HfNb4Sb4 (hafnium niobium antimonide) [No. 87] was studied in r2SCAN, where its V/N equals 22 Å3/atom. Within HSE06, Cs3Ca2Cl7 (cesium calcium chloride) [No. 139] is found to have a theoretical E_gap of 6.6 eV. Within r2SCAN, BaLaAlO4 [P212121] is found to have a V/N of 15 Å3/atom. Within r2SCAN+rVV10, AgCuHgSiSe4 [I-4] is found to have a magnetic moment of 0.0 Bohr magnetons per atom. Within LDA, FeSi-type PdGa is found to have a theoretical E_gap of 0.0 eV. Ru2HfSi (ruthenium hafnium silicide) [No. 225] was studied in r2SCAN, where its density equals 11.69 g/cm^3 and its cohesion energy equals 6.75 eV atom⁻¹. Within r2SCAN, the (100) surface of Co2Be [I4/mmm] is found to have a vacuum work function of 4.3 eV. The (100) face of Ba2Ti5O9 (barium titanium oxide) [No. 123] was studied in r2SCAN, where its hydrogen adsorption energy calculated with the r²SCAN functional equals -0.805 eV. Within r2SCAN, Sc3Cu4Si4 (scandium copper silicide) [No. 71] is found to have a density of 5.08 g/cm^3, an energy relative to competing phases of -33 meV per atom, a cohesion energy of 4.86 eV atom⁻¹ and a total DOS at the Fermi energy of 0.20 per eV per atom. The (100) surface of C15 ZrMo2 [Fd-3m] was studied in r2SCAN, where its surface energy σ equals 2.8 J/m². AgCSO3F3 [No. 148] (carriers: electrons) was studied in HSE06 with spin-orbit coupling where it matters, at 300 K, where its electron density-of-states effective mass (HSE06) equals 1.80 m_e. Within the study of a defect (r2SCAN, against HSE06's band edges), Zn at an interstitial site in Ag3Sn2Ge3P6 [No. 217] is found to have a defect formation energy at mid-gap under the most favorable growth conditions of 2.80 eV.